Formula  Symmetry  Case  Method  Remark  Result
non-crystalline In–Ga–Zn oxide with [In]:[Ga]:[Zn] = 1:3:2  -  Ga atom (bonded to 4 O; 3.65 Å from the defect) at interstitial H (charge -1; as a hydroxyl; nearest metals Zn at 2.7 Å, Ga at 2.7 Å, Ga at 2.9 Å, In at 2.9 Å and Ga at 3.2 Å)  HSE06 on r²SCAN geometries  such values missed their lab check; a learned potential made the glass; metals trap two of the electrons, and in HSE06 such forms are almost never as stable as charge +1  ⁷¹Ga C_Q 20.5 MHz
a single Fe adatom on Si(111), with one Cl on each top Si atom  -  -  rev-vdW-DF2  the same calculation in r2SCAN+rVV10 missed its lab check on barriers; the adatom is metastable, as it's lower once it enters or rearranges the surface; it may sink or react before it hops  hopping diffusion barrier E_hop along the lowest-barrier direction 0.741 eV
bare Pt(111)  -  O atom (bonded to C, and to Pt of the surface) of intact adsorbed acetic acid, coverage 0.94 per nm²  PBEsol ΔSCF on r²SCAN+rVV10 geometries  not checked against measurements  BE(O 1s) + Φ(adsorbate-free surface) − BE(O 1s, O bonded to C in AcOH gas) -0.57 eV
non-crystalline In–Ga–Zn oxide with [In]:[Ga]:[Zn] = 10:1:1  -  H atom (of a hydroxyl; nearest O at 0.970 and 2.13 Å; its O has In at 2.16 Å (which has 6 O), In at 2.22 Å (5 O), In at 2.46 Å (6 O)) at interstitial H (charge +1; as a hydroxyl; nearest metals In at 2.5 Å, In at 2.6 Å, In at 2.6 Å, In at 2.8 Å and In at 3.1 Å)  HSE06 on r²SCAN geometries  such values missed their lab check, which had only other elements; a learned potential made the glass; includes a lasting rearrangement of the glass  C_Q(²H) 0.286 MHz; quadrupole asymmetry parameter η 0.04
zirconium monocarbide  Fm-3m  vacancy-assisted Cd migration, on Zr's site, paired with a vacancy of Zr  r2SCAN  this method missed its lab check; an upper bound; a lower path may be missing  Ea for diffusion at constant cv 1.97 eV
a-InGaZnO4 (6.9 OH/nm²)  -  band of the bend of OH bonded to Al and In (mixed with the bend of OH bonded to Ga and In; the higher in wavenumber of 2 such; one mode per cell) at the reacting site after the step O-H* + O-AlCl2* → (O)2AlCl* + HCl (earlier: AlCl3 monomer binds at O-H and loses Cl as HCl), 1.2 nm² cell  r²SCAN+rVV10  such values missed their lab check in r2SCAN+rVV10; one small patch, and a learned potential made the glass; other bonds also changed, which the equation doesn't show; the product may have lower forms  harmonic vibrational wavenumber ν̃ 756 cm⁻¹
clean (10-10) surface of wurtzite ZnO  -  F atom (bonded to Mo; F-Mo 1.83 Å; one of 2 alike) of intact adsorbed MoF6, coverage 0.75 per nm²  r²SCAN ΔSCF on r²SCAN+rVV10 geometries  not checked against measurements; at best metastable, as a reacted form is lower; a bond of the surface opens  F 1s BE shift, initial-state part (reference: F bonded to Mo in gas-phase MoF6) -1.23 eV
amorphous oxide of Ga and Zn in the atomic ratio 1:2  -  Zn atom (bonded to 4 O; 3.61 Å from the defect) at an O vacancy (charge 0; the missing O was bonded to 1 Ga and 3 Zn; nearest metals Ga at 1.4 Å, Zn at 2.0 Å, Zn at 2.4 Å, Zn at 2.5 Å and Ga at 3.4 Å)  HSE06 on r²SCAN geometries  such values missed their lab check; a learned potential made the glass; includes a lasting rearrangement of the glass  nuclear quadrupole coupling constant C_Q of ⁶⁷Zn 5.0 MHz
monoclinic hafnia  -  defect pair of Cu in an interstitial position and a Si atom occupying a Hf lattice site, charge 0, C1 symmetry, atom: the defect's Si, with 3 O and 1 Cu as neighbours  r2SCAN  -  largest wavenumber from the one-atom partial Hessian (rest of the lattice frozen) 644 cm⁻¹; Einstein wavenumber along the intermediate principal axis (all other atoms fixed) 560 cm⁻¹; lowest principal Einstein frequency of the atom with the rest of the lattice held fixed 528 cm⁻¹
amorphous In-Ga-Zn oxide (In:Ga:Zn = 3:2:1)  -  Ga atom (bonded to 5 O at 1.83 to 2.08 Å), defect-free, quenched sample 5  r²SCAN with semicore states  such values missed their lab check; a learned potential made the glass  ⁷¹Ga C_Q -30.6 MHz
MgZn3Se4  P-43m  Cu on Mg's site, an ordered alloy  HSE06  less sure for a partly filled d or f shell; a charge may not be stable; the host's gap may be too narrow; this method missed its lab check  (0/+1) thermodynamic transition level above the valence band edge 0.05 eV; (0/+1) thermodynamic transition level below the conduction band edge 2.59 eV
interstitial Cl in amorphous In-Zn oxide (In:Zn = 5:1)  -  at a site where it rests at charge -1 as a chloride ion, with Cl bonded to In at 2.65 Å, In at 2.74 Å, In at 2.82 Å, In at 2.93 Å, Fermi level at the conduction band minimum, against ½Cl2  HISS  a learned potential made the glass; not checked against measurements; one site in one model; includes a lasting rearrangement of the glass  formation energy at charge -1 -0.29 eV
antipolar orthorhombic Pbca Hf0.5Zr0.5O2 with cation fractions of 6.25% barium and 12.5% niobium  -  stress-free, one quasi-random Hf13Zr13Nb4Ba2O64 cell  HSE06 on r²SCAN+rVV10 geometries  not checked against measurements  total energy difference with respect to the polar Pca2_1 polymorph -14.2 meV per formula unit
one carbon atom introduced into the amorphous MoN structure  -  in one cell, at the most stable site, with nearby atoms Mo 2.07, Mo 2.10, Mo 2.13, Mo 2.17, Mo 2.22, Mo 2.29 Å away  r2SCAN  a learned potential made the glass  Bader charge on C -1.47 e; approximate partial atomic volume of carbon 3.4 Å^3; max. displacement u_max of the host atoms (reached by N) 0.29 angstrom
IrAl  Pm-3m  Br trapped at a vacancy of Ir, Br next to 8 Al and 5 Ir  r²SCAN+rVV10 on rescaled r²SCAN geometries  not checked against measurements; the real crystal is probably full of vacancies, unlike this ideal one; the small cell strains the interstitial, raising its energy  binding energy of interstitial bromine to the vacancy excluding ZPE (positive for attraction) 5.52 eV; vacancy trap binding energy for the bromine interstitial (attraction positive, r2SCAN ZPVE included) 5.55 eV
otherwise Cl-passivated Ge(001)-2×1 surface  -  reaction CH3* + H* → CH4(g) (recombinative desorption) at the two atoms of one dimer (Ge-CH3 and Ge-H), 2.56 nm² cell  transition-state theory on HSE06-D3(BJ)//r²SCAN+rVV10  r2SCAN+rVV10 missed its lab check on barriers  log10 of the rate constant in s⁻¹ from the start of the path at 300 °C -6.8; log10 of the rate constant in s⁻¹ from the start of the path at 400 °C -3.7; log10 of the rate constant in s⁻¹ from the start of the path at 500 °C -1.4